Calculated properties

Ti2N2O (Cmc21, no. 36), +1% uniaxial deformation along [100]; PBE (remark: doubtful: the k-points may have missed a band edge, or a crossing of bands); m_e* 0.98 m_0
HgBe3S2Se2 (Pmm2, no. 25); r2SCAN; enthalpy of formation -0.79 eV atom⁻¹
IrNiCuAl3 (Cmcm, no. 63); PBEsol; N(E) within ~0.4 eV of E_F 0.417 states/eV per atom
ordered W0.5Mo0.5SSe (P3m1, no. 156), -0.75% isotropic strain within the (0001) plane; vdW-DF-C09; m_e* 0.52 m_0
ZrTe2 (Pa-3, no. 205); r2SCAN+D3(BJ); mean atomic volume 30.1 Å^3/atom
MnCo2Ni (P4mm); PET-OMat-S (machine-learned potential); mean atomic volume 11.0 Å^3/atom
spinel ZnFe2O4; PBE+U; net magnetization 0.00 Bohr magnetons per atom
ordered ScTe0.5Se0.5 (R-3m, no. 166), cell parameters taken from Bi2TeSe; r2SCAN; theoretical energy band gap 0.00 eV
NiHgF3 (Pm-3m, no. 221), without spin polarization; PBEsol; mean atomic volume 12.4 Å^3/atom
LiLaVAs2 (Pmmm, no. 47), moments aligned ferromagnetically; LDA; N(E) within ~0.4 eV of E_F 0.692 states/eV per atom; spin polarization around the Fermi energy 16.21 %; maximum atom-resolved spin moment 1.424 μB
ordered Zn2Ge0.5Si0.5O4 (I-4, no. 82), under +1.2% shear between [001] and [100]; PBEsol; strain energy per atom 0.321 meV per atom; shear component of the stress tensor 0.730 GPa
Sc2YAlO6 (R3, no. 146); PBE; mean atomic volume 11.8 Å^3/atom